Computed values

We ran PBE on a freestanding sheet of PtSnSe₄ (C2/c, monoclinic) (2 layers thick) and found that its electron affinity is 4.54 eV.
We ran PBEsol on a freestanding sheet of Zr₂HfS₆ and found that its electron affinity is 5.32 eV.